Calculated properties

Crystal, Case, Functional, Remark, Result
an O vacancy with added NH near the interface of SiO2 on the polar faces of 4H-SiC (model 3), "0.8 Å into the amorphous SiO2 from interface 1, the Si face, (0001), of 4H-SiC against SiO2", HISS, one site in one model; one charge is only metastable; the passivant doesn't stay bonded at the defect; its rebonding leaves an atom further out short of a bond; the same calculation in HSE06 missed its lab check, thermodynamic charge-state transition energy (+1/0) measured from the valence band top of 4H-SiC -0.39 eV; thermodynamic charge-state transition energy (0/-1) measured from the valence band top of 4H-SiC 4.13 eV; thermodynamic charge-state transition energy (-1/-2) measured from the valence band top of 4H-SiC 3.68 eV
O vacancy near the Al2O3/4H-SiC(0001) interface, "d = 0.8 Å into a-Al2O3 from interface 1, 4H-SiC(0001) Si face / a-Al2O3", HISS, one site in one model; includes a wider rearrangement of the stack; a lower structure may be missing; the same calculation in HSE06 missed its lab check, thermodynamic charge-state transition energy (+2/0) measured from the valence band top of 4H-SiC 1.49 eV